## reaction [NbO(C₃H₂O₄)(OH)(H₂O)₂] + C₃H₄O₄ ⇌ [NbO(C₃H₂O₄)(C₃H₃O₄)(H₂O)₂] + H₂O in aqueous solution, ligand, in any protonation state: malonate
ωB97M-V/SMD//B3LYP-D4 with 12 explicit outer waters results
remark: not checked against measurements, and ωB97M-V/SMD's mean absolute error on binding constants is 2.5 log units
log10(K_eq) at T = 25 °C: 0.7
standard reaction free energy ΔG° at 25 °C: -4.2 kJ/mol

## equilibrium [WO₃(H₃SiO₄)]⁻ + H₄SiO₄ ⇌ [WO₂(H₃SiO₄)₂(OH)]⁻ in aqueous solution, ligand, in any protonation state: silicate
DLPNO-CCSD(T)/CBS//B3LYP-D4 plus ωB97M-V/SMD solvation with no outer waters results
remark: not checked against measurements, and ωB97M-V/SMD's mean absolute error on binding constants is 9.3 log units
log10(K_eq) at T = 25 °C: -2.1

## aqueous equilibrium [Zr(OH)4(H2O)2] + H3P2O7⁻ + H⁺ ⇌ [Zr(P2O7)(H2O)6], ligand, in any protonation state: pyrophosphate
ωB97M-V/C-PCM//B3LYP-D4 with no outer waters and a literature proton hydration energy results
remark: not checked against measurements, and ωB97M-V/SMD's mean absolute error on binding constants is 9.3 log units
log10(K_eq) at T = 25 °C: 10.0

## reaction [ReO₃(OH)(H₂O)] + C₄H₆O₆ ⇌ [ReO₃(C₄H₅O₆)(H₂O)] + H₂O in aqueous solution, ligand, in any protonation state: L-tartrate
ωB97M-V/SMD//B3LYP-D4 with 12 explicit outer waters plus a DLPNO-CCSD(T) correction found without them results
remark: not checked against measurements, and ωB97M-V/SMD's mean absolute error on binding constants is 2.5 log units; a species may have a lower form
log10(K_eq) at T = 25 °C: 5.4

## reaction [Pt(OH)₄(H₂O)₂] + NH₃ ⇌ [Pt(NH₃)(OH)₄(H₂O)] + H₂O in aqueous solution
PBE0-D3(BJ)/SMD//B3LYP-D4 with no outer waters results
remark: not checked against measurements, and ωB97M-V/SMD's mean absolute error on binding constants is 9.3 log units
log10(K_eq) at T = 25 °C: 13.9

## aqueous [Ge(OH)₅]⁻ + C₄H₆O₅ ⇌ [Ge(C₄H₄O₅)(OH)₃]⁻ + 2 H₂O, ligand, in any protonation state: L-malate
ωB97M-V/SMD//B3LYP-D4 with 12 explicit outer waters results
remark: not checked against measurements, and ωB97M-V/SMD's mean absolute error on binding constants is 2.5 log units
log10(K_eq) at T = 25 °C: 7.5
standard reaction free energy ΔG° at 25 °C: -42.9 kJ/mol

## ligand exchange between [WO₃(C₂H₄NO₂)(OH)]²⁻ and C₂H₅NO₂ in water (yielding [WO₃(C₂H₄NO₂)₂]²⁻ + H₂O), ligand, in any protonation state: glycinate
r2SCAN-D4/SMD//B3LYP-D4 with 12 explicit outer waters results
remark: not checked against measurements, and ωB97M-V/SMD's mean absolute error on binding constants is 2.5 log units
log10(K_eq) at T = 25 °C: -2.4

## reaction [ReO₃(OH)(H₂O)] + C₆H₈O₇ ⇌ [ReO₂(C₆H₆O₇)(OH)(H₂O)] + H₂O in aqueous solution, ligand, in any protonation state: citrate
ωB97M-V/SMD//B3LYP-D4 with 12 explicit outer waters results
remark: not checked against measurements, and ωB97M-V/SMD's mean absolute error on binding constants is 2.5 log units; a species may have a lower form
log10(K_eq) at T = 25 °C: 1.4
standard reaction free energy ΔG° at 25 °C: -7.9 kJ/mol

## [Zr(OH)₄(H₂O)₂](aq) + C₅H₉NO₄ ⇌ [Zr(C₅H₈NO₄)(OH)₃(H₂O)](aq) + 2 H₂O, ligand, in any protonation state: L-glutamate
ωB97M-V/SMD//B3LYP-D4 with no outer waters results
remark: not checked against measurements, and ωB97M-V/SMD's mean absolute error on binding constants is 9.3 log units
log10(K_eq) at T = 25 °C: 9.0
standard reaction free energy ΔG° at 25 °C: -51.2 kJ/mol

## the aqueous equilibrium [RuO(OH)4] + C2H2O4 ⇌ [RuO2(C2O4)(H2O)] + 2 H2O, ligand, in any protonation state: oxalate
r2SCAN-D4/SMD//B3LYP-D4 with 12 explicit outer waters results
remark: not checked against measurements, and ωB97M-V/SMD's mean absolute error on binding constants is 2.5 log units; a structure keeps a stray imaginary mode
log10(K_eq) at T = 25 °C: 2.2

## reaction [NbO(C₂O₄)(OH)(H₂O)₂] + C₂H₂O₄ ⇌ [NbO(C₂HO₄)(C₂O₄)(H₂O)₂] + H₂O in aqueous solution, ligand, in any protonation state: oxalate
PBE0-D3(BJ)/SMD//B3LYP-D4 with no outer waters results
remark: not checked against measurements, and ωB97M-V/SMD's mean absolute error on binding constants is 9.3 log units
log10(K_eq) at T = 25 °C: -0.3

## ligand exchange between [WO₄]²⁻ and C₃H₆O₃ in water (yielding [WO₃(C₃H₄O₃)]²⁻ + H₂O), ligand, in any protonation state: L-lactate
r2SCAN-D4/SMD//B3LYP-D4 with 12 explicit outer waters results
remark: not checked against measurements, and ωB97M-V/SMD's mean absolute error on binding constants is 2.5 log units
log10(K_eq) at T = 25 °C: 3.7

## [Ge(C₆H₄O₂)(OH)₄]²⁻(aq) + C₆H₆O₂(aq) ⇌ [Ge(C₆H₄O₂)₂(OH)₂]²⁻(aq) + 2 H₂O, ligand, in any protonation state: catecholate
ωB97M-V/C-PCM//B3LYP-D4 with no outer waters results
remark: not checked against measurements, and ωB97M-V/SMD's mean absolute error on binding constants is 9.3 log units
log10(K_eq) at T = 25 °C: 12.6

## the aqueous equilibrium [Zr(OH)4(H2O)2] + C7H6O3 ⇌ [Zr(C7H5O3)(OH)3(H2O)2] + H2O, ligand, in any protonation state: salicylate
r2SCAN-D4/SMD//B3LYP-D4 with 12 explicit outer waters results
remark: not checked against measurements, and ωB97M-V/SMD's mean absolute error on binding constants is 2.5 log units
log10(K_eq) at T = 25 °C: 5.5

## aqueous [TaO(OH)₄(H₂O)]⁻ + C₉H₇NO ⇌ [TaO(C₉H₆NO)(OH)₃]⁻ + 2 H₂O, ligand, in any protonation state: 8-hydroxyquinolinate
r2SCAN-D4/SMD//B3LYP-D4 with no outer waters results
remark: not checked against measurements, and ωB97M-V/SMD's mean absolute error on binding constants is 9.3 log units
log10(K_eq) at T = 25 °C: 7.1

## the aqueous equilibrium [Sn(OH)6]²⁻ + C6H6O2 ⇌ [Sn(C6H4O2)(OH)4]²⁻ + 2 H2O, ligand, in any protonation state: catecholate
PBE0-D3(BJ)/SMD//B3LYP-D4 with no outer waters results
remark: not checked against measurements, and ωB97M-V/SMD's mean absolute error on binding constants is 9.3 log units
log10(K_eq) at T = 25 °C: 11.7

## equilibrium [As(HPO₄)(OH)₄]⁻ + H₃PO₄ ⇌ [As(H₂PO₄)₂(OH)₄]⁻ in aqueous solution, ligand, in any protonation state: phosphate
r2SCAN-D4/SMD//B3LYP-D4 with no outer waters results
remark: not checked against measurements, and ωB97M-V/SMD's mean absolute error on binding constants is 9.3 log units
log10(K_eq) at T = 25 °C: 2.1

## the aqueous equilibrium [Hf(C6H4O2)(OH)4]²⁻ + C6H6O2 ⇌ [Hf(C6H4O2)2(OH)2]²⁻ + 2 H2O, ligand, in any protonation state: catecholate
PBE0-D3(BJ)/SMD//B3LYP-D4 with no outer waters results
remark: not checked against measurements, and ωB97M-V/SMD's mean absolute error on binding constants is 9.3 log units
log10(K_eq) at T = 25 °C: 10.3

## reaction [Ge(HPO₄)(OH)₄]²⁻ + H₃PO₄ ⇌ [Ge(HPO₄)(H₂PO₄)(OH)₃(H₂O)]²⁻ in aqueous solution, ligand, in any protonation state: phosphate
r2SCAN-D4/SMD//B3LYP-D4 with 12 explicit outer waters results
remark: not checked against measurements, and ωB97M-V/SMD's mean absolute error on binding constants is 2.5 log units
log10(K_eq) at T = 25 °C: 5.3

## the aqueous equilibrium [Sb(OH)6]⁻ + C4H6O6 ⇌ [Sb(C4H4O6)(OH)4]⁻ + 2 H2O, ligand, in any protonation state: L-tartrate
r2SCAN-D4/SMD//B3LYP-D4 with no outer waters results
remark: not checked against measurements, and ωB97M-V/SMD's mean absolute error on binding constants is 9.3 log units
log10(K_eq) at T = 25 °C: 9.5

## reaction [TeF₃(OH)(H₂O)] + HF ⇌ [TeF₄(H₂O)] + H₂O in aqueous solution
PBE0-D3(BJ)/SMD//B3LYP-D4 with 12 explicit outer waters results
remark: not checked against measurements, and ωB97M-V/SMD's mean absolute error on binding constants is 2.5 log units
log10(K_eq) at T = 25 °C: -1.3

## [Hf(OH)₄(H₂O)₂](aq) + C₆H₆O₃ ⇌ [Hf(C₆H₅O₃)(OH)₃(H₂O)](aq) + 2 H₂O, ligand, in any protonation state: maltolate
PBE0-D3(BJ)/SMD//B3LYP-D4 with no outer waters results
remark: not checked against measurements, and ωB97M-V/SMD's mean absolute error on binding constants is 9.3 log units
log10(K_eq) at T = 25 °C: 9.3

## aqueous equilibrium [MoO3(HPO4)]²⁻ + H3PO4 + H2O ⇌ [MoO2(HPO4)(H2PO4)(OH)(H2O)]²⁻, ligand, in any protonation state: phosphate
LC-ωPBE-D3(BJ)/SMD//B3LYP-D4 with no outer waters results
remark: not checked against measurements, and ωB97M-V/SMD's mean absolute error on binding constants is 9.3 log units
log10(K_eq) at T = 25 °C: 4.0

## reaction [WO₄]²⁻ + C₂H₄O₃ ⇌ [WO₂(C₂H₂O₃)(OH)₂]²⁻ in aqueous solution, ligand, in any protonation state: glycolate
DLPNO-CCSD(T)/CBS//B3LYP-D4 plus ωB97M-V/SMD solvation with no outer waters results
remark: not checked against measurements, and ωB97M-V/SMD's mean absolute error on binding constants is 9.3 log units
log10(K_eq) at T = 25 °C: 3.7

## [Zr(OH)₄(H₂O)₂](aq) + C₆H₁₅NO₃ ⇌ [Zr(C₆H₁₂NO₃)(OH)(H₂O)](aq) + 4 H₂O, ligand, in any protonation state: triethanolamine
ωB97M-V/SMD//B3LYP-D4 with no outer waters results
remark: not checked against measurements, and ωB97M-V/SMD's mean absolute error on binding constants is 9.3 log units
log10(K_eq) at T = 25 °C: 7.3
standard reaction free energy ΔG° at 25 °C: -42.0 kJ/mol

## [MoO(OH)₃(H₂O)](aq) + C₆H₈O₇ ⇌ [MoO(C₆H₅O₇)(H₂O)₂](aq) + 2 H₂O, ligand, in any protonation state: citrate
r2SCAN-D4/SMD//B3LYP-D4 with no outer waters results
remark: not checked against measurements, and ωB97M-V/SMD's mean absolute error on binding constants is 9.3 log units
log10(K_eq) at T = 25 °C: 5.4

## the aqueous equilibrium [Hf(OH)6]²⁻ + C7H6O3 ⇌ [Hf(C7H4O3)(OH)4]²⁻ + 2 H2O, ligand, in any protonation state: salicylate
LC-ωPBE-D3(BJ)/SMD//B3LYP-D4 with no outer waters results
remark: not checked against measurements, and ωB97M-V/SMD's mean absolute error on binding constants is 9.3 log units
log10(K_eq) at T = 25 °C: 16.1

## reaction of [TaF(OH)₅]⁻ with HF in water to give [TaOF₂(OH)₂(H₂O)]⁻ and H₂O
ωB97M-V/SMD//B3LYP-D4 with 12 explicit outer waters results
remark: not checked against measurements, and ωB97M-V/SMD's mean absolute error on binding constants is 2.5 log units
log10(K_eq) at T = 25 °C: 9.0
standard reaction free energy ΔG° at 25 °C: -51.5 kJ/mol

## [WO₂(OH)₂(H₂O)₂](aq) + C₇H₆O₃ ⇌ [WO(C₇H₄O₃)(OH)₂(H₂O)](aq) + 2 H₂O, ligand, in any protonation state: salicylate
ωB97M-V/C-PCM//B3LYP-D4 with no outer waters results
remark: not checked against measurements, and ωB97M-V/SMD's mean absolute error on binding constants is 9.3 log units
log10(K_eq) at T = 25 °C: 0.7

## ligand exchange between [MoO₃(C₆H₄O₂)]²⁻ and C₆H₆O₂ in water (yielding [MoO₂(C₆H₄O₂)₂]²⁻ + H₂O), ligand, in any protonation state: catecholate
ωB97M-V/C-PCM//B3LYP-D4 with no outer waters results
remark: not checked against measurements, and ωB97M-V/SMD's mean absolute error on binding constants is 9.3 log units
log10(K_eq) at T = 25 °C: 5.8

## reaction of [Ge(C₂H₃O₂)(OH)₄]⁻ with C₂H₄O₂ in water to give [Ge(C₂H₃O₂)₂(OH)₃]⁻ and H₂O, ligand, in any protonation state: acetate
ωB97M-V/SMD//B3LYP-D4 with no outer waters results
remark: not checked against measurements, and ωB97M-V/SMD's mean absolute error on binding constants is 9.3 log units
log10(K_eq) at T = 25 °C: -0.3
standard reaction free energy ΔG° at 25 °C: 1.7 kJ/mol

## reaction of [MoO₂(C₆H₄O₂)(OH)(H₂O)]⁻ with C₆H₆O₂ in water to give [MoO₂(C₆H₄O₂)(C₆H₅O₂)(H₂O)]⁻ and H₂O, ligand, in any protonation state: catecholate
r2SCAN-D4/SMD//B3LYP-D4 with no outer waters results
remark: not checked against measurements, and ωB97M-V/SMD's mean absolute error on binding constants is 9.3 log units
log10(K_eq) at T = 25 °C: 0.7